With DFT-PBE, we obtain for a Pb substitutional on In in InBN2 [P-4m2] (1 in 8) (remark: doubtful) a total spin magnetic moment of the cell of 0.937 μ_B. Calculations on a sheet of CdCl2 [R-3m] (2 layers) with PBEsol+D3 yield a CBM depth below vacuum of 4.35 eV.